First-principles data

[LAK on r2SCAN geometries] amorphous Ga-Zn oxide (Ga:Zn = 1:2), O atom (bonded to 4 Zn; 3.25 Å from the defect) at an O vacancy (charge 0; the missing O was bonded to 4 Zn; nearest metals Zn at 1.7 Å, Zn at 1.8 Å, Zn at 2.0 Å, Zn at 3.1 Å and Zn at 3.3 Å) (remark: such values missed their lab check; a learned potential made the glass): quadrupole coupling C_Q of ¹⁷O = -1.33 MHz
[DFT (r2SCAN)] non-crystalline In-Ga oxide of metal composition In:Ga = 1:1, O atom (bonded to 2 In and 1 Ga at 1.86 to 2.18 Å), defect-free, melt-quenched sample 8 (remark: such values missed their lab check; a learned potential made the glass): quadrupole coupling C_Q of ¹⁷O = 5.41 MHz, field-gradient asymmetry η = 0.36
[LAK on r2SCAN geometries] non-crystalline In-Zn oxide of metal composition In:Zn = 1:2, O atom (bonded to 4 Zn; to 5 Zn without the defect; 2.51 Å from the defect) at an O vacancy with one H 2.9 Å away (charge -1; as H on metal; the missing O was bonded to 4 Zn; the metals nearest to the vacant site are Zn at 1.5 Å, Zn at 1.6 Å, Zn at 1.8 Å, Zn at 2.3 Å and Zn at 3.2 Å) (remark: such values missed their lab check; a learned potential made the glass; it may ionize in a larger cell; metals trap two of the electrons, and in HSE06 such forms are almost never as stable as charge +1; the sign means little, as η is near 1): quadrupole coupling C_Q of ¹⁷O = 2.55 MHz
[DFT (r2SCAN)] amorphous In-Ga-Zn oxide (In:Ga:Zn = 3:1:1), O atom (bonded to 4 In; 2.64 Å from the defect) at an O vacancy (charge +2; the missing O was bonded to 3 In and 1 Zn; nearest metals In at 2.5 Å, In at 2.6 Å, Zn at 2.7 Å, In at 2.9 Å and In at 3.4 Å) (remark: such values missed their lab check; a learned potential made the glass): quadrupole coupling C_Q of ¹⁷O = -1.07 MHz, field-gradient asymmetry η = 0.65
[DFT (r2SCAN)] non-crystalline In-Ga oxide of metal composition In:Ga = 3:1, O atom (bonded to 2 In and 1 Ga at 1.82 to 2.08 Å), defect-free, melt-quenched sample 7 (remark: such values missed their lab check; a learned potential made the glass): quadrupole coupling C_Q of ¹⁷O = 5.64 MHz, field-gradient asymmetry η = 0.52
[HSE06 on r2SCAN geometries] non-crystalline In-Ga oxide of metal composition In:Ga = 1:5, O atom (bonded to 2 In and 1 Ga; 3.14 Å from the defect) at an O vacancy (charge 0; the missing O was bonded to 1 In and 2 Ga; nearest metals In at 1.8 Å, Ga at 1.8 Å, Ga at 3.0 Å, Ga at 3.1 Å and Ga at 3.5 Å) (remark: such values missed their lab check; a learned potential made the glass): quadrupole coupling C_Q of ¹⁷O = -3.91 MHz
[DFT (r2SCAN)] amorphous In-Ga-Zn-O (In:Ga:Zn = 2:1:3), O atom (bonded to 1 In and 3 Zn at 1.93 to 2.48 Å), defect-free, melt-quenched sample 6 (remark: such values missed their lab check; a learned potential made the glass; the sign means little, as η is near 1): quadrupole coupling C_Q of ¹⁷O = 2.56 MHz, field-gradient asymmetry η = 0.90
[LAK on r2SCAN geometries] non-crystalline In-Zn oxide of metal composition In:Zn = 1:5, O atom (bonded to 4 Zn; 2.86 Å from the defect) at an O vacancy holding one H (charge +1; as H on metal; the missing O was bonded to 2 In and 2 Zn; nearest metals Zn at 2.0 Å, In at 2.2 Å, Zn at 2.3 Å, In at 2.4 Å and In at 2.8 Å) (remark: such values missed their lab check; a learned potential made the glass; the sign means little, as η is near 1): quadrupole coupling C_Q of ¹⁷O = -2.16 MHz
[DFT (r2SCAN)] amorphous In-Ga-Zn oxide (In:Ga:Zn = 1:3:6), O atom (neighbours Ga at 1.84 Å (which has 4 O), Zn at 1.96 Å (3 O), Zn at 2.09 Å (5 O), Zn at 2.23 Å (4 O); 2.83 Å from the defect) at an O vacancy holding one H (charge +1; as H on metal; the missing O was bonded to 1 Ga and 3 Zn; nearest metals Ga at 1.8 Å, Zn at 2.0 Å, Zn at 2.3 Å, Zn at 2.8 Å and Ga at 3.4 Å) (remark: such values missed their lab check; a learned potential made the glass): quadrupole coupling C_Q of ¹⁷O = -3.64 MHz, field-gradient asymmetry η = 0.57
[HSE06 on r2SCAN geometries] non-crystalline Ga-Zn oxide of metal composition Ga:Zn = 2:1, O atom (bonded to 2 Ga and 2 Zn; to 1 Ga and 2 Zn without the defect; 3.80 Å from the defect) at an O vacancy with one H 2.5 Å away (charge -1; as H on metal; the missing O was bonded to 2 Ga and 2 Zn; the metals nearest to the vacant site are Zn at 1.6 Å, Ga at 2.1 Å, Ga at 2.2 Å, Zn at 2.4 Å and Ga at 3.6 Å) (remark: such values missed their lab check; a learned potential made the glass; metals trap two of the electrons): quadrupole coupling C_Q of ¹⁷O = -3.34 MHz
[HSE06 on r2SCAN geometries] non-crystalline In-Zn oxide of metal composition In:Zn = 2:1, O atom (bonded to 2 In and 1 Zn at 1.98 to 2.25 Å), defect-free, melt-quenched sample 7 (remark: such values missed their lab check; a learned potential made the glass): quadrupole coupling C_Q of ¹⁷O = 3.94 MHz
[LAK on r2SCAN geometries] amorphous In-Ga-Zn-O (In:Ga:Zn = 5:1:6), O atom (neighbours Ga at 1.89 Å (which has 4 O), Zn at 2.01 Å (4 O), Zn at 2.15 Å (3 O), In at 2.21 Å (6 O); 2.66 Å from the defect) at interstitial H (charge -1; as H on metal; nearest metals Zn at 1.6 Å, Zn at 1.7 Å, In at 3.1 Å, In at 3.4 Å and Zn at 3.4 Å) (remark: such values missed their lab check; a learned potential made the glass; usually not the lowest form at this charge; includes a lasting rearrangement of the glass; the sign means little, as η is near 1): quadrupole coupling C_Q of ¹⁷O = -2.72 MHz, field-gradient asymmetry η = 1